Calculated properties

Compound & Symmetry & Case & Functional & Remark & Result \\
\hline
In₄Ga₂Te₃Se₃ & #156 & P atom occupying a Te lattice site (site 3 of 3), 1 out of 9 & SOGGA & doubtful: it includes the strain energy of another functional's geometry & energy of substitution 1.1 eV \\
ZnSc2SnN4 & Pm & - & LAK & - & hole effective mass (harmonic mean over directions) 2.368 mₑ \\
ZnMn3O7 & R-3 & neutral Mn interstitial, 44-atom cell & r2SCAN & not the ground state & largest atomic shift in the host crystal 0.081 Å \\
Mg₂AgPd₃Al₄ & #1 & - & PBEsol & - & DOS near EF (about ±0.4 eV) 0.324 states/eV per atom; ΔE_mix vs. C2/m MgAg₂Al₂ and C2/m MgPd₂Al₂ -8.215 meV atom⁻¹ \\
Sr₂PtZn & #11 & (010) facet, thickness t = 6.6 Å & r2SCAN & - & E_surf 0.7 J m⁻² \\
Ti2NiAl3 & - & (10-10) film, about 9 Å thick (on the ordered crystal's own axes), with Cu for the outermost Al & r2SCAN & - & net spin moment 0.4 μB/atom \\
YZnIn₆ & #123 & neutral Zn-on-Y antisite defect, 32-site supercell & HSE06 & - & DOS near EF (about ±0.4 eV) 0.409 states/eV per atom \\
Ba₂PbB₆O₁₂ & #148 & neutral O vacancy (next to 1 B), 42-atom host supercell, chemical potentials taken from the elemental phases & MACE-MPA-0 (machine-learned potential) & - & ΔEf 6.1 eV \\
Sn₃Pt₂S₈Se₂ & #156 & As atom occupying a S lattice site (site 5 of 8), 1 out of 24 & rVV10 & - & energy of substitution 0.7 eV \\
Y₅ZrSb₆ & #12 & - & PBEsol & - & ΔHf -1.1 eV atom⁻¹ \\
PtPd3In4 & R-3m & neutral In vacancy (next to 5 Pd and 3 Pt), 32-atom cell & HSE06 & - & DOS near EF (about ±0.4 eV) 0.289 states/eV per atom \\
MgCdZnS₃ & #44 & (100) facet, thickness t = 7.9 Å & r2SCAN & - & CBM depth below vacuum 3.6 eV \\
Hf₂Zr₇ & #189 & (10-10) facet, thickness t = 22.4 Å & r2SCAN+SOC & - & DOS near EF (about ±0.2 eV) 1.190 states/eV per atom \\
FrLiHgSe2 & I-4m2 & - & r2SCAN & - & unit-cell parameter a 4.441 Å; c 15.02 Å \\
SrCo₄RhP₂ & #71 & - & r2SCAN & - & K0 146 GPa \\
BaIrGeO₆ & #149 & (11-20) facet, thickness t = 7.7 Å & r2SCAN & not the ground state & ionisation energy 6.3 eV \\